Compound  Space group  Functional  Result
orthorhombic La$_2$(HPO$_3$)$_3$  #62  r2SCAN shifted to the HSE06 gap  refractive index at 589 nm (along a) 1.72; refractive index at 589 nm (along b) 1.70; refractive index at 589 nm (along c) 1.70
MgHgSe2  C2/m  r2SCAN+rVV10  mean Bader charge (Mg) 1.67 e; mean Bader charge (Hg) 0.43 e; mean Bader charge (Se) -1.05 e
RbVO2(IO3)2  P-1  r2SCAN shifted to the HSE06 gap  refractive index at 589 nm (at 42° from a) 1.93; refractive index at 589 nm (at 46° from c) 2.04; refractive index at 589 nm (at 3° from b) 2.05
monoclinic SnW(PO$_4$)$_2$  #12  r2SCAN+U  mean electron mass 26.00 m_e